Calculated properties

tetragonal tellurium dioxide (100)/cubic barium oxide (100) junction
functional: r²SCAN+rVV10
ideal work of separation (W_sep): 0.895 J/m2
closest atomic contact across the interface: 1.96 Å
interface dipole Δ: 1.26 eV

cubic tantalum(110)/orthorhombic lanthanum gallate (001) junction, lattice match 2
functional: r²SCAN+rVV10
closest atomic contact across the interface: 2.06 Å
interface dipole Δ: 1.60 eV